Relaxed structures from a DFT study of these cases:
- an O vacancy with added 2 F near the interface of amorphous ZrO2 on amorphous Al2O3
- an O vacancy near the interface of amorphous ZrO2 on amorphous Al2O3

They can include metastable forms and reference structures, such as a clean host or a free molecule. Learned potentials proposed many of the starting structures, and made any amorphous part.

A periodic cell (Al52F2O157Zr40), relaxed in r2SCAN:
251
Lattice="11 0 0 0 11 0 0 0 23.5601" pbc="T T T"
O 0.706 4.507 0.128
Zr 0.024 6.544 0.208
Zr 1.094 9.458 0.35
Zr 4.611 2.239 0.426
O 2.298 0.133 0.532
O 9.592 3.09 0.517
O 3.838 5.356 0.509
O 6.986 7.192 0.551
Zr 8.101 1.781 0.803
O 9.936 8.211 1.032
Zr 7.955 8.884 1.022
Zr 4.43 9.986 1.056
O 4.327 7.732 1.448
O 8.538 10.911 1.385
O 1.407 7.613 1.471
O 0.831 1.927 1.636
O 7.438 4.945 1.6
O 6.247 9.793 1.772
Zr 5.391 5.745 1.913
O 4.295 1.027 1.989
O 4.993 3.624 2.032
O 10.189 5.785 2.12
Zr 10.987 3.78 2.155
O 0.612 9.925 2.316
O 6.924 1.582 2.564
Zr 2.03 0.586 2.741
O 3.218 9.812 2.707
O 1.633 4.308 3.028
Zr 10.646 8.118 2.987
O 8.457 8.94 3.091
Zr 2.952 7.869 3.281
Zr 8.335 5.339 3.393
O 3.931 6.094 3.38
O 6.653 6.682 3.38
Zr 7.425 10.758 3.434
Zr 5.172 2.317 3.59
O 9.508 3.584 3.591
O 1.201 7.079 3.999
O 3.268 1.571 4.101
O 9.071 0.747 4.157
O 6.959 3.911 4.2
O 9.407 6.982 4.355
O 6.029 9.557 4.444
O 0.956 0.761 4.455
Zr 2.693 4.899 4.584
O 4.422 3.837 4.719
Zr 7.473 7.938 4.856
O 10.898 9.007 4.914
Zr 8.351 2.497 5.019
O 6.49 1.434 5.15
O 3.436 8.319 5.209
Zr 10.387 10.851 5.496
O 1.768 3.364 5.63
O 8.445 9.707 5.612
O 7.567 5.971 5.67
Zr 10.995 7.146 5.946
Zr 2.336 1.395 5.961
Zr 5.882 4.713 5.959
O 1.659 5.869 6.126
Zr 4.797 9.462 6.127
O 4.165 0.424 6.27
O 10.027 1.959 6.275
O 10.232 5.208 6.28
O 4.223 5.891 6.378
O 6.515 8.304 6.644
O 7.728 3.481 6.703
O 1.311 10.848 6.749
O 4.901 3.285 7.205
Zr 0.747 4.143 7.212
Zr 5.763 1.433 7.447
O 1.132 8.084 7.38
Zr 8.517 5.299 7.517
Zr 2.971 6.91 7.538
O 9.353 7.364 7.646
Zr 7.832 9.687 7.564
O 9.929 10.458 7.558
O 7.794 0.814 7.663
O 1.553 2.324 7.905
O 6.448 5.348 7.936
O 5.839 10.348 7.902
O 3.76 8.752 7.966
Zr 9.566 1.628 8.256
O 10.017 3.768 8.421
Zr 0.739 9.858 8.402
O 1.547 5.553 8.521
O 3.994 1.008 8.857
Zr 5.145 4.294 9.038
O 6.19 2.45 9.215
O 4.043 6.173 9.409
O 10.997 0.735 9.522
O 8.408 9.304 9.498
Zr 4.335 10.062 9.515
O 8.57 5.618 9.553
O 3.263 3.656 9.661
Zr 2.258 1.801 9.765
O 2.18 10.425 9.789
Zr 9.473 7.461 9.875
O 0.144 8.655 10.006
O 8.94 2.191 10.134
O 5.76 8.468 10.226
Zr 2.15 5.303 10.402
O 0.9 3.684 10.594
Zr 9.572 4.096 10.617
O 5.886 10.977 10.622
O 2.314 7.308 10.842
Zr 5.654 1.908 11.105
O 5.642 4.05 11.057
O 10.631 6.033 11.051
Zr 4.456 7.356 11.238
Zr 7.313 9.637 11.203
O 3.719 1.648 11.422
O 3.7 9.273 11.415
Zr 10.183 0.931 11.477
Zr 1.573 9.1 11.538
O 8.463 7.844 11.585
O 1.307 1.453 11.761
O 8.223 0.36 11.952
F 3.56 5.473 11.988
O 8.221 4.473 12.129
O 10.223 2.845 12.255
Al 6.495 4.816 12.338
O 6.152 6.556 12.272
O 10.932 10.16 12.275
Al 0.94 3.227 12.355
Al 10.731 6.277 12.812
Al 2.76 1.247 12.897
O 6.484 2.11 12.954
O 0.819 4.884 13.149
Al 7.571 7.344 13.113
O 0.893 7.602 13.074
O 6.984 9.098 13.163
O 2.118 10.462 13.411
Al 8.12 1.347 13.549
O 2.259 2.921 13.542
O 4.28 0.629 13.743
O 9.101 6.295 13.666
O 9.866 0.851 13.789
O 3.676 8.109 13.9
O 6.641 4.556 14.088
Al 0.289 10.715 14.06
Al 8.418 4.562 14.173
Al 2.143 7.264 14.256
Al 5.641 1.486 14.401
Al 3.631 10.037 14.418
O 8.657 2.836 14.478
O 7.041 0.422 14.72
O 4.404 5.668 14.716
Al 1.616 4.183 14.807
O 6.786 7.314 14.889
Al 6.827 9.632 14.858
O 0.881 1.216 15.072
Al 10.26 2.172 15.085
Al 4.898 7.313 15.082
O 10.874 3.899 15.418
Al 5.428 4.486 15.366
O 1.91 5.925 15.358
F 1.669 8.527 15.369
O 5.133 9.483 15.405
O 10.6 9.761 15.37
O 5.252 2.68 15.654
O 8.152 9.162 15.918
O 3.158 10.912 15.934
O 8.453 5.233 15.973
Al 8.238 7.311 16.087
Al 2.208 1.4 16.206
O 2.405 3.251 16.17
O 10.045 7.117 16.334
O 9.656 1.257 16.482
Al 10.276 5.219 16.604
Al 0.176 8.518 16.586
Al 9.311 10.421 16.556
O 4.25 7.305 16.769
O 5.86 4.853 17.097
Al 2.276 6.268 17.126
Al 4.321 10.281 17.188
Al 5.544 2.324 17.434
Al 7.653 4.702 17.534
O 7.267 2.852 17.596
O 0.727 5.442 17.585
O 7.348 7.085 17.645
O 1.536 7.825 17.611
O 5.386 0.627 17.684
O 8.053 0.021 17.822
Al 8.573 1.693 17.76
O 10.419 9.717 17.794
O 2.471 1.568 17.924
Al 5.577 7.55 17.916
Al 2.494 3.406 17.98
O 9.548 4.395 18.107
O 5.486 9.26 18.131
O 3.186 5.152 18.172
O 2.925 10.075 18.383
O 4.404 3.118 18.612
Al 4.909 4.93 18.662
Al 6.757 10.327 18.774
Al 2.082 8.696 18.988
O 1.121 3.537 19.166
O 9.175 2.063 19.348
Al 0.115 5.048 19.254
O 7.589 5.133 19.293
O 5.29 6.568 19.325
Al 2.642 0.523 19.432
Al 7.988 7.007 19.428
Al 10.651 10.378 19.416
O 7.592 8.904 19.595
O 0.819 0.637 19.719
O 9.713 6.895 19.666
Al 8.772 3.837 19.785
O 0.645 9.035 19.963
O 3.011 7.92 20.233
O 6.654 0.424 20.27
O 1.069 6.222 20.269
Al 0.931 2.29 20.392
O 2.693 1.996 20.487
O 5.292 4.426 20.462
Al 3.918 3.212 20.6
Al 10.968 7.566 20.645
O 9.41 10.776 20.578
Al 8.23 1.258 20.691
O 10.198 4.252 20.757
O 3.706 10.641 20.751
O 7.764 3.004 21.01
Al 2.659 6.305 21.042
Al 5.756 6.081 21.122
O 7.251 7.03 21.137
Al 7.213 8.773 21.304
Al 5.238 0.297 21.443
O 2.934 4.53 21.377
Al 3.945 8.907 21.387
O 5.008 2.225 21.617
O 5.629 9.39 21.695
Al 6.339 3.455 21.832
O 4.372 6.939 21.916
O 0.393 2.402 22.098
Al 9.471 10.624 22.329
O 0.075 8.063 22.362
O 8.416 1.016 22.48
O 6.43 5.073 22.529
Al 10.31 3.859 22.555
O 8.337 9.288 22.57
O 2.009 6.391 22.768
O 9.391 5.511 22.963
Al 2.482 4.542 23.147
O 3.127 8.888 23.068
O 0.017 10.946 23.067
O 5.071 0.345 23.232
Al 1.235 1.52 23.467
O 6.547 2.717 23.503
O 2.728 2.766 23.451
Al 7.726 5.693 23.534
Al 3.507 7.085 23.537

A periodic cell (Al52F2O157Zr40), relaxed in r2SCAN:
251
Lattice="11 0 0 0 11 0 0 0 23.5601" pbc="T T T"
O 0.689 4.499 0.134
Al 3.283 7.123 0.089
Zr 0.012 6.549 0.164
Zr 4.613 2.237 0.415
Zr 1.1 9.455 0.371
O 9.59 3.089 0.518
O 7.045 7.235 0.522
O 2.303 0.138 0.566
O 3.722 5.396 0.558
Zr 8.114 1.772 0.812
O 10.07 8.272 1.046
Zr 8.016 8.901 1.067
Zr 4.473 9.971 1.053
O 1.631 7.548 1.304
O 4.364 7.759 1.43
O 8.587 10.915 1.407
O 7.437 4.974 1.584
O 0.835 1.925 1.655
O 6.298 9.804 1.778
Zr 5.364 5.775 1.863
O 4.329 1.048 1.984
O 5.001 3.647 2
Zr 0.001 3.787 2.144
O 10.217 5.848 2.114
O 0.739 9.82 2.378
O 6.956 1.588 2.576
O 3.321 9.845 2.733
Zr 2.082 0.583 2.751
O 1.635 4.306 3.036
Zr 10.654 8.048 3.037
O 8.501 8.927 3.115
Zr 2.99 7.905 3.282
Zr 8.306 5.336 3.385
O 3.955 6.119 3.375
O 6.658 6.693 3.37
Zr 7.438 10.768 3.47
Zr 5.198 2.351 3.577
O 9.505 3.592 3.566
O 1.257 7.056 3.936
O 3.317 1.561 4.112
O 9.104 0.741 4.162
O 6.959 3.904 4.2
O 0.989 0.747 4.449
O 9.409 6.953 4.382
O 6.046 9.544 4.454
Zr 2.686 4.944 4.574
O 4.424 3.868 4.703
Zr 7.476 7.931 4.867
Zr 8.378 2.492 5.01
O 10.909 8.959 4.951
O 6.522 1.41 5.127
O 3.451 8.335 5.219
Zr 10.425 10.831 5.496
O 1.805 3.367 5.614
O 8.459 9.707 5.61
O 7.553 5.963 5.68
Zr 2.362 1.392 5.963
Zr 5.871 4.719 5.966
Zr 10.95 7.136 6.032
O 1.645 5.88 6.139
Zr 4.812 9.466 6.147
O 4.175 0.428 6.317
O 10.062 1.966 6.264
O 10.223 5.157 6.258
O 4.216 5.897 6.41
O 7.723 3.458 6.699
O 6.537 8.309 6.661
O 1.326 10.838 6.738
O 4.901 3.277 7.207
Zr 0.749 4.109 7.177
O 1.156 8.082 7.413
Zr 5.799 1.449 7.474
Zr 8.526 5.254 7.522
Zr 2.965 6.92 7.574
O 9.42 7.317 7.611
Zr 7.85 9.706 7.565
O 9.957 10.456 7.552
O 7.824 0.82 7.66
O 1.591 2.31 7.902
O 5.865 10.365 7.913
O 6.464 5.33 7.953
O 3.802 8.739 7.977
Zr 9.603 1.614 8.249
O 10.041 3.741 8.41
Zr 0.779 9.872 8.427
O 1.516 5.522 8.521
O 4.103 1.069 8.93
Zr 5.146 4.277 9.042
O 6.262 2.486 9.233
O 4.083 6.096 9.447
O 0.023 0.72 9.52
O 8.45 9.282 9.475
Zr 4.35 10.091 9.529
O 8.633 5.593 9.552
O 3.249 3.656 9.706
O 2.233 10.503 9.721
Zr 2.265 1.783 9.788
Zr 9.535 7.439 9.888
O 0.175 8.669 10.029
O 8.99 2.173 10.117
O 5.808 8.513 10.186
Zr 2.141 5.325 10.364
O 0.894 3.676 10.617
Zr 9.626 4.056 10.617
O 2.37 7.338 10.623
O 5.903 10.953 10.68
Zr 5.626 1.89 11.088
O 5.526 4.046 11.1
O 10.705 6.021 11.064
Zr 4.583 7.396 11.194
Zr 7.39 9.646 11.204
O 3.659 9.271 11.384
Zr 10.209 0.881 11.472
O 3.707 1.615 11.457
O 8.566 7.847 11.568
Zr 1.579 8.983 11.623
O 1.313 1.426 11.755
O 8.231 0.394 11.915
O 6.365 6.493 12.032
O 8.263 4.371 12.115
O 10.231 2.758 12.276
Al 6.566 4.781 12.252
O 10.921 10.106 12.292
Al 0.936 3.18 12.364
F 3.22 5.848 12.408
Al 10.79 6.246 12.843
Al 2.752 1.209 12.926
O 6.44 2.103 12.936
Al 7.616 7.326 13.09
O 1.105 7.451 13.059
O 0.753 4.789 13.206
F 4.903 8.009 13.178
O 7.222 9.127 13.165
O 2.076 10.479 13.413
Al 8.085 1.337 13.524
O 2.237 2.878 13.567
O 9.134 6.253 13.644
O 4.214 0.624 13.85
O 9.808 0.76 13.846
O 6.608 4.658 14.027
Al 2.585 6.678 13.996
Al 0.29 10.682 14.073
Al 8.397 4.551 14.162
Al 5.593 1.518 14.415
O 8.618 2.818 14.457
Al 3.489 10.007 14.514
O 3.098 8.242 14.626
O 7.007 0.447 14.708
O 4.304 5.895 14.653
Al 6.863 9.655 14.823
Al 1.512 4.048 14.862
O 6.814 7.339 14.874
O 0.828 1.201 15.103
Al 10.196 2.122 15.092
Al 4.827 7.603 15.094
Al 5.369 4.664 15.283
O 1.862 5.773 15.338
O 5.158 9.491 15.369
O 10.78 9.647 15.403
O 5.203 2.85 15.536
O 10.804 3.827 15.484
O 8.197 9.186 15.89
O 8.414 5.202 15.963
O 3.037 10.834 16.008
Al 8.186 7.321 16.089
O 2.364 3.184 16.206
Al 2.147 1.343 16.266
O 9.968 7.08 16.369
O 9.601 1.222 16.5
Al 10.221 5.185 16.616
Al 9.3 10.421 16.566
Al 0.046 8.456 16.683
O 4.369 7.339 16.83
Al 2.211 6.243 17.045
O 5.818 4.873 17.058
Al 4.332 10.326 17.196
Al 5.473 2.451 17.311
O 5.265 0.773 17.415
O 1.599 7.912 17.377
O 7.222 2.856 17.542
Al 7.614 4.668 17.505
O 0.665 5.503 17.588
O 7.359 7.127 17.679
Al 8.482 1.664 17.756
O 10.341 9.694 17.825
O 8.015 10.982 17.844
O 2.422 1.544 17.978
Al 2.493 3.384 17.999
Al 5.62 7.626 17.978
O 9.53 4.36 18.107
O 3.15 5.186 18.122
O 5.547 9.36 18.176
O 2.973 10.068 18.422
O 4.364 3.168 18.596
Al 4.872 4.995 18.637
Al 2.118 8.657 18.894
Al 6.893 10.214 18.912
O 1.113 3.545 19.165
O 9.107 2.046 19.333
Al 0.089 5.051 19.251
O 7.569 5.102 19.261
O 5.309 6.599 19.364
Al 10.662 10.365 19.432
Al 2.645 0.497 19.474
Al 7.983 6.928 19.464
O 9.718 6.823 19.67
O 7.641 8.81 19.707
O 0.819 0.616 19.775
Al 8.762 3.82 19.772
O 0.659 8.978 19.856
O 1.09 6.221 20.207
O 3.022 7.904 20.179
O 6.663 0.402 20.283
Al 0.951 2.295 20.401
O 2.706 1.992 20.497
O 5.302 4.434 20.457
Al 3.937 3.208 20.58
Al 10.983 7.544 20.61
O 9.408 10.762 20.577
Al 8.225 1.262 20.716
O 10.191 4.233 20.75
O 3.708 10.621 20.787
O 7.781 3.021 21.048
Al 2.665 6.298 21.019
Al 5.686 6.076 21.179
O 7.253 6.929 21.205
O 2.948 4.518 21.36
Al 7.218 8.67 21.415
Al 3.934 8.862 21.396
Al 5.242 0.27 21.451
O 5.023 2.214 21.603
O 5.634 9.345 21.705
Al 6.334 3.455 21.846
O 4.297 6.944 21.951
O 0.398 2.403 22.104
O 0.042 8.066 22.313
Al 9.489 10.61 22.329
O 8.428 0.997 22.489
Al 10.299 3.846 22.55
O 6.329 5.058 22.61
O 8.368 9.272 22.604
O 1.93 6.349 22.682
O 9.379 5.502 22.949
Al 2.46 4.536 23.125
O 3.086 8.91 23.058
O 0.03 10.948 23.071
O 5.091 0.336 23.232
O 2.726 2.764 23.446
Al 1.237 1.518 23.481
O 6.558 2.691 23.504
Al 7.708 5.707 23.504

A periodic cell (Al52F2O157Zr40, charge +2), relaxed in r2SCAN:
251
Lattice="11 0 0 0 11 0 0 0 23.5601" pbc="T T T"
O 0.693 4.481 0.137
Al 3.28 7.12 0.064
Zr 0.025 6.529 0.175
Zr 4.598 2.236 0.417
Zr 1.104 9.436 0.364
O 9.587 3.073 0.518
O 3.735 5.383 0.521
O 7.077 7.208 0.524
O 2.301 0.117 0.586
Zr 8.107 1.76 0.826
Zr 4.466 9.974 1.037
O 10.111 8.259 1.073
Zr 8.037 8.871 1.069
O 1.72 7.544 1.228
O 4.383 7.765 1.39
O 8.591 10.904 1.425
O 7.441 4.934 1.603
O 0.818 1.893 1.661
O 6.307 9.8 1.732
Zr 5.359 5.749 1.835
O 4.318 1.058 1.992
O 4.992 3.633 1.99
Zr 10.961 3.757 2.149
O 10.22 5.83 2.125
O 0.78 9.773 2.4
O 6.955 1.584 2.596
O 3.362 9.851 2.749
Zr 2.038 0.539 2.772
O 1.633 4.241 2.982
Zr 10.653 8.004 3.083
O 8.467 8.896 3.118
Zr 3.013 7.894 3.184
O 3.939 6.101 3.31
Zr 8.261 5.301 3.427
O 6.629 6.668 3.358
Zr 7.423 10.741 3.429
Zr 5.162 2.336 3.574
O 9.465 3.566 3.593
O 1.328 7.013 3.744
O 9.056 0.697 4.183
O 3.296 1.479 4.166
O 6.889 3.87 4.223
O 9.369 6.932 4.408
O 5.999 9.532 4.414
O 0.928 0.773 4.469
Zr 2.591 4.984 4.52
O 4.305 3.813 4.657
Zr 7.404 7.903 4.868
Zr 8.333 2.449 5.027
O 10.904 8.926 4.959
O 6.464 1.374 5.163
O 3.365 8.349 5.281
Zr 10.385 10.823 5.531
O 8.444 9.632 5.642
O 1.68 3.471 5.654
O 7.493 5.92 5.675
Zr 5.744 4.71 5.932
Zr 2.254 1.491 5.985
O 1.411 6.025 6.009
O 4.156 5.95 6.072
Zr 4.814 9.552 6.112
Zr 10.653 7.211 6.192
O 4.102 0.517 6.345
O 9.959 1.891 6.276
O 10.099 5.201 6.371
O 6.44 8.309 6.633
O 7.632 3.377 6.751
O 1.278 10.93 6.805
Zr 2.895 7.159 7.066
O 4.814 3.296 7.203
Zr 0.759 4.283 7.279
Zr 5.813 1.498 7.437
O 1.041 8.153 7.425
Zr 8.389 5.179 7.565
O 9.184 7.426 7.648
Zr 7.824 9.652 7.597
O 9.919 10.424 7.577
O 7.794 0.781 7.746
O 5.82 10.387 7.836
O 1.534 2.425 7.946
O 6.314 5.34 7.915
O 3.778 8.783 7.937
O 2.43 5.333 8.129
Zr 9.55 1.638 8.292
O 9.972 3.714 8.424
Zr 0.724 9.901 8.483
O 4.026 1.053 8.801
F 0.239 5.955 8.908
Zr 5.058 4.27 9.088
O 6.183 2.495 9.228
O 8.423 9.297 9.524
Zr 4.337 10.068 9.532
O 10.992 0.761 9.553
O 8.519 5.593 9.582
Zr 2.264 1.792 9.764
O 2.224 10.487 9.78
O 3.234 3.594 9.888
O 4.26 6.028 9.861
Zr 9.501 7.426 9.949
Zr 2.137 5.46 10.092
O 0.123 8.711 10.087
O 8.943 2.222 10.193
O 5.763 8.522 10.22
O 5.945 0.005 10.507
O 0.835 3.928 10.635
Zr 9.613 4.157 10.651
O 2.329 7.37 10.667
Zr 5.732 1.897 11.149
O 5.632 4.005 11.134
Zr 7.335 9.67 11.204
O 10.454 6.135 11.292
Zr 4.525 7.397 11.271
O 3.812 1.485 11.424
Zr 10.187 0.971 11.506
O 3.684 9.297 11.457
O 8.419 7.884 11.615
Zr 1.574 9.043 11.643
O 1.351 1.559 11.712
O 8.199 0.41 11.979
O 8.248 4.502 12.219
O 10.263 2.845 12.292
Al 0.97 3.332 12.341
Al 6.523 4.841 12.332
O 6.155 6.576 12.307
O 10.945 10.191 12.311
F 3.196 5.835 12.442
Al 2.772 1.282 12.888
O 6.471 2.133 13.021
Al 10.76 6.348 13.001
Al 7.558 7.396 13.151
O 1.125 7.53 13.172
O 6.933 9.141 13.18
O 0.716 4.866 13.322
O 2.113 10.516 13.399
O 2.274 2.962 13.539
Al 8.099 1.366 13.583
O 9.073 6.396 13.794
O 4.229 0.691 13.878
O 9.823 0.807 13.867
Al 2.635 6.668 13.931
O 6.6 4.648 14.101
O 3.602 8.202 14.063
Al 0.317 10.726 14.077
Al 8.39 4.595 14.17
Al 3.58 10.046 14.42
Al 5.619 1.552 14.476
O 8.655 2.866 14.491
O 4.348 5.892 14.712
O 7.028 0.479 14.783
Al 1.539 4.099 14.876
O 6.756 7.361 14.939
Al 6.851 9.701 14.866
O 0.866 1.239 15.082
Al 10.231 2.159 15.114
Al 4.917 7.555 15.195
Al 5.372 4.636 15.344
O 1.938 5.85 15.353
O 5.162 9.514 15.449
O 10.818 9.675 15.408
O 10.844 3.849 15.549
O 5.195 2.851 15.603
O 8.239 9.179 15.831
O 8.427 5.224 16
O 3.025 10.763 15.966
Al 8.216 7.306 16.078
Al 2.194 1.339 16.229
O 2.399 3.199 16.195
O 9.997 7.087 16.405
O 9.633 1.234 16.51
Al 9.319 10.432 16.546
Al 10.237 5.208 16.639
Al 0.055 8.478 16.691
O 4.307 7.396 16.866
O 5.831 4.908 17.093
Al 2.25 6.266 17.069
Al 4.356 10.279 17.159
O 5.239 0.754 17.392
Al 5.481 2.424 17.355
O 1.617 7.935 17.362
Al 7.613 4.658 17.508
O 7.227 2.853 17.554
O 0.696 5.519 17.599
O 7.37 7.153 17.683
Al 8.495 1.658 17.755
O 10.335 9.7 17.826
O 8.005 10.979 17.805
O 2.462 1.54 17.944
Al 2.515 3.387 17.988
Al 5.625 7.626 18.005
O 9.555 4.371 18.136
O 3.174 5.184 18.128
O 5.564 9.356 18.199
O 2.99 10.068 18.399
O 4.378 3.161 18.613
Al 4.887 4.986 18.666
Al 2.124 8.661 18.898
Al 6.925 10.207 18.917
O 1.128 3.546 19.146
O 9.116 2.044 19.332
Al 0.108 5.073 19.273
O 7.614 5.105 19.257
Al 2.657 0.507 19.448
O 5.32 6.59 19.372
Al 10.667 10.371 19.43
Al 8.019 6.955 19.46
O 0.832 0.628 19.731
O 9.754 6.801 19.67
O 7.699 8.823 19.712
Al 8.796 3.808 19.794
O 0.669 8.986 19.857
O 1.126 6.241 20.185
O 3.052 7.909 20.158
O 6.683 0.415 20.262
Al 0.941 2.297 20.398
O 2.707 2.002 20.472
O 5.345 4.43 20.457
Al 3.961 3.201 20.577
Al 0.008 7.547 20.622
O 9.428 10.779 20.585
Al 8.24 1.263 20.727
O 3.721 10.636 20.745
O 10.235 4.222 20.753
Al 2.695 6.297 21.006
O 7.816 3.027 21.07
Al 5.711 6.073 21.2
O 7.267 6.933 21.18
O 2.977 4.513 21.336
Al 5.264 0.277 21.435
Al 7.242 8.67 21.415
Al 3.955 8.861 21.383
O 5.045 2.207 21.582
O 5.653 9.358 21.662
Al 6.356 3.445 21.862
O 4.312 6.945 21.939
O 0.396 2.38 22.1
O 0.053 8.056 22.322
Al 9.495 10.609 22.339
O 8.412 0.98 22.5
Al 10.313 3.831 22.56
O 6.356 5.054 22.618
O 8.39 9.258 22.607
O 1.932 6.322 22.652
O 9.396 5.486 22.949
O 3.099 8.921 23.02
Al 2.459 4.524 23.109
O 0.035 10.94 23.077
O 5.064 0.335 23.212
O 2.717 2.747 23.421
Al 1.231 1.498 23.491
O 6.551 2.675 23.51
Al 7.736 5.67 23.538
